Task: estimate the DFT-HSE06 result for a complex of C incorporated on the O sublattice and Y incorporated on the Zr sublattice in hafnium zirconate (space group Pc, #7) (polar orthorhombic phase, Hf and Zr in alternate (001) planes, charge +2, spin 1/2, on the O site with 2 Hf and 2 Zr at a mean 2.19 Å, about C1 symmetry, nucleus: Zr with 6 O at 2.06 to 2.19 Å and 1 C at 2.34 Å, 2.34 Å from the atom with the most spin).
Answer: ⁹¹Zr quadrupole coupling constant C_Q 26.9 MHz, asymmetry parameter of the electric-field-gradient (EFG) tensor 0.05, Voronoi atomic spin population ρ 0.069 electrons, N_s↑ − N_s↓ in the atom's PAW sphere 0.006 electrons, atomic p spin population ρ_p (PAW sphere) 0.002 electrons and atomic d spin population ρ_d (PAW sphere) 0.048 electrons

Q: What does r2SCAN on HSE06 geometries give for Nb on Zr's site next to Si on Zr's site in monoclinic ZrO2 (space group P21/c) (charge 0, spin 1/2, about C1 symmetry, nucleus: Zr with 7 O at 2.03 to 2.31 Å, 3.94 Å from the atom with the most spin) (remark: not checked against measurements)?
A: The ⁹¹Zr quadrupole coupling constant C_Q is 30.9 MHz.